amorphous HfO2 with 6.7 OH per nm², reaction O-H* + Si2H6 → O-SiH2(SiH3)* + H2, 1.19 nm² cell, gas at 10 Pa
functional: transition-state theory on HSE06-D3(BJ)//r²SCAN+rVV10
remark: r2SCAN+rVV10 missed its lab check on sticking probabilities; one patch of a glass that a learned potential made
log₁₀ of the net reaction rate per surface site (s⁻¹) at 150 °C, side reactions ignored: -0.1
log₁₀ of the net reaction rate per surface site (s⁻¹) at 250 °C, side reactions ignored: -0.1
log₁₀ of the net reaction rate per surface site (s⁻¹) at 350 °C, side reactions ignored: -0.1
log₁₀ of the net reaction rate per surface site (s⁻¹) at 450 °C, side reactions ignored: -0.1